First-principles data

1. SnGe$_3$ (space group P3m1), (11$\bar{2}$0) surface plane, d$_{slab}$ = 8.3 Å, hydrogen termination: DFT-r2SCAN conduction band minimum below the vacuum level 3.38 eV
2. monoclinic gallium oxide, (100) surface plane, film thickness 11.9 Å: DFT (LDA) theoretical smallest direct gap 2.169 eV; vs experimental value: bulk Ga2O3 (β, C2/m): smallest direct gap = 4.9 eV (ARPES)